Calculated properties

Task: estimate the r²SCAN+rVV10//rev-vdW-DF2 result for the reaction Mo(NH)I* → MoI* + NH* on Mo/N-terminated β-Mo2N(001) (remark: this method puts whole depositions too far uphill; the program warned about an electronic state).
Answer: energy change of the surface reaction, each species adsorbed on its own 0.59 eV

Q: What does r²SCAN+rVV10 give for a top Sn atom (originally bonded to 6 F) carrying 3 dmae (the surface has 3 F fewer; dmae = 2-dimethylaminoethoxide) on SnF$_{4}$(001) slab (simulation cell with a 1.65 nm² cross-section parallel to the surface) (remark: a state may be metastable; crowded by its periodic images)?
A: The Bader charge on Sn is 2.68 e, the total Bader charge of the ligands is -1.12 e, the outward movement of the Sn atom is 0.49 Å, the length of the shortest bond between Sn and a surface atom is 2.15 Å and the remaining back-bond count of the Sn atom to the surface is 3.

Task: estimate the DFT-r2SCAN result for migration of the Br interstitial in NTa (space group P$\bar{6}$m2, no. 187) (in its equilibrium configuration Br kicks out a host N atom and occupies its site) (remark: not checked against measurements; the small cell strains the interstitial, raising its energy; the small cell strains the saddle, raising its energy; a lower path may have been missed; reaching this path from the most stable site may cost more).
Answer: [001] migration barrier ΔE$_{mig}$ without zero-point vibrational energy (ZPVE) 5.43 eV and [001] migration barrier ΔE$_{mig}$ including zero-point vibrational energy (ZPVE) 5.41 eV

Q: What does r²SCAN on HSE06 geometries give for an Y-on-Hf substitution complexed with interstitial Li in monoclinic HfO$_{2}$ (charge +1, spin 1/2, about C1 symmetry, nucleus: O with 2 Hf at 2.01 to 2.09 Å and 1 Y at 2.16 Å, 2.9 Å from the atom with the most spin) (remark: a lower, rearranged state exists; in a test radical the isotropic part was over 25% off the all-electron value)?
A: The isotropic ¹⁷O HFCC is -6.89 MHz and the ¹⁷O dipolar hyperfine coupling T (A∥ = a$_{iso}$ + 2T) is -6.91 MHz.

Task: estimate the HSE06 on r²SCAN geometries result for a Ga atom (bonded to 4 O; 2.78 Å from the defect) at an O vacancy holding two H (charge +2; as one H on metal and a hydroxyl; the missing O was bonded to 2 Ga and 1 Zn; nearest metals Ga at 1.6 Å, Zn at 2.7 Å, Ga at 2.8 Å, Ga at 2.8 Å and Ga at 3.1 Å) in amorphous InGaZnO_x (In/Ga/Zn molar ratio 1/2/1) (remark: such values missed their lab check; a learned potential made the glass).
Answer: ⁷¹Ga quadrupole coupling C_Q (eQV_zz/h) -10.5 MHz

Q: What does DFT-r2SCAN give for one impact of a neutral 25 eV F atom on (100)-oriented Si slab with a 2×1 reconstruction and every dimer atom singly terminated by Cl (normal incidence at 0 K, aimed 0.1 Å off the highest Si, the path missing an Cl 1.9 Å above the top by 0.75 Å and a top-level Si by 0.10 Å, when the force on the projectile is largest) (remark: not checked against measurements; one trajectory, not a mean)?
A: The potential energy U, with U = 0 for the slab at rest and the projectile infinitely far away is 9.50 eV.

Q: What does binary-encounter-Bethe (BEB) theory on G0W0 levels//ωB97X-D3(BJ) give for gaseous PtF (name: platinum monofluoride) (remark: not checked against measurements)?
A: The Maxwellian EII rate coefficient at kT_e = 2 eV is 3.1e-16 m³/s, the Maxwellian EII rate coefficient at kT_e = 3 eV is 2.4e-15 m³/s, the Maxwellian EII rate coefficient at kT_e = 5 eV is 1.4e-14 m³/s and the Maxwellian EII rate coefficient at kT_e = 10 eV is 6.5e-14 m³/s.

Q: What does harmonic transition-state theory on r²SCAN+rVV10//rev-vdW-DF2 give for the reaction AlCpI2* → AlCpI* + I* on Al/Co-terminated CoAl(110) (remark: the same calculation in rev-vdW-DF2 missed its lab check on barriers; close to its periodic image, so may depend on the cell's size; the slab's lower magnetic state isn't used)?
A: The log10 of the reaction probability per gas-surface collision at 300 °C is 0.0.

Q: What does DFT-r2SCAN give for an O atom (bonded to 1 In and 2 Ga at 1.85 to 2.22 Å) in amorphous ternary oxide containing indium and gallium in a mole ratio of 1 to 5 (no defects, quench #8) (remark: such values missed their lab check; a learned potential made the glass)?
A: The ¹⁷O C_Q is -5.40 MHz and the asymmetry parameter of the nuclear quadrupole interaction is 0.52.

Task: estimate the HSE06 ΔSCF on r²SCAN+rVV10 geometries result for an O atom (bonded to C, and to Cu of the surface; accepting an H bond from O) of intact adsorbed acetylacetone (enol) on pristine Cu$_{2}$O(111) (adsorbate coverage of 0.81 per nm²) (remark: not checked against measurements; another termination may be more stable; the surface is metastable, as it has a lower form; includes a rearrangement of the slab; less sure, as electrons probably drifted into a level that the hole pulls down).
Answer: O 1s core-electron binding energy (CEBE) shift referenced to O attached to C in an isolated Hacac molecule 0.31 eV

Q: What does harmonic transition-state theory on RPBE//rev-vdW-DF2 give for Si$_{2}$Cl$_{6}$* → SiCl$_{2}$SiCl$_{3}$* + Cl* on NbSi$_{2}$(10$\bar{1}$2), Si-terminated, 3.3 N(CH$_{3}$)$_{2}$ nm⁻² precoverage (1.53 nm² of surface per periodic cell) (remark: an adsorbed state may be short-lived; the layer rearranges into a higher form than its reference, and a lower one may exist; the search may have missed a lower arrangement of the layer; getting through the layer probably has a higher barrier; may be too fast, as any rise to the separated fragments isn't counted; the reactant is unbound in this method, so this means little)?
A: The log10 of the rate constant of the forward reaction in s⁻¹ at 200 °C is -2.2, the log10 of the rate constant of the forward reaction in s⁻¹ at 300 °C is 0.3 and the log10 of the rate constant of the forward reaction in s⁻¹ at 400 °C is 2.1.

Task: estimate the TASK on r²SCAN geometries result for BAs (F-43m) with Si on 1.56% of the As sites (5.7×10²⁰ cm⁻³) (periodic array of neutral dopants, at the undoped r2SCAN lattice, no spin-orbit coupling) (remark: the same calculation in HSE06 missed its lab check).
Answer: computed change in E$_{g}$ with doping (host-like valence edge to host-like conduction edge) -0.041 eV

Task: estimate the rev-vdW-DF2 result for the band of the antisymmetric Mo-O stretch of O bonded to La and Mo (2 modes per cell) at the reacting site after the step MoO2Cl2 → MoO2Cl* + Cl* on bare hexagonal La$_{2}$O$_{3}$(0001) (cell covering 1.2 square nanometres) (remark: such values missed their lab check in r2SCAN+rVV10; the product may have lower forms).
Answer: harmonic band position averaged over modes with intensities as weights 815 cm⁻¹

Q: What does LAK on r²SCAN geometries give for an O atom (bonded to 2 In and 2 Ga; 2.77 Å from the defect) at an O vacancy with one H 2.6 Å away (charge -1; as H on metal; the missing O was bonded to 3 In and 1 Zn; the metals nearest to the vacant site are Ga at 1.7 Å, In at 1.7 Å, In at 2.5 Å, In at 2.9 Å and Zn at 3.2 Å) in amorphous InGaZnO_x (In/Ga/Zn molar ratio 4/1/1) (remark: such values missed their lab check; a learned potential made the glass; metals trap two of the electrons, and in HSE06 such forms are almost never as stable as charge +1)?
A: The ¹⁷O C_Q is 2.64 MHz.

Q: What does optB86b-vdW on r²SCAN geometries give for a Zn-on-Hf substitution in B$_{2}$Hf (space group P6/mmm, no. 191) (remark: not checked against measurements; may not be converged with the cell's size)?
A: The dissolution energy of Zn with elemental bulk Zn and Hf as reference states is 4.59 eV.

Q: What does DFT-HSE06 give for a Rh-on-Mg substitution in rock-salt MgO (charge 0, spin 1/2, about D4h symmetry, nucleus: Mg with 6 O at 1.98 to 2.12 Å, 4.26 Å from the atom with the most spin, mean of 2 alike) (remark: the isotropic part lacks core polarization)?
A: The isotropic hyperfine constant a(²⁵Mg) is -4.79 MHz and the axial component b of the ²⁵Mg hyperfine tensor (A$_{∥}$ = A$_{iso}$ + 2b) is -0.43 MHz.